{"formula": "low-density amorphous structure of InGaZnO4 at 5.24 grams per cubic centimetre", "case": "O atom (bonded to 2 In and 2 Zn at 1.99 to 2.26 Å), defect-free, quenched sample 1", "xc": "r2SCAN", "remark": "such values missed their lab check; a learned potential made the glass", "nuclear quadrupole coupling constant C_Q of ¹⁷O [MHz]": -1.62, "asymmetry η_Q of the quadrupole coupling tensor": 0.66}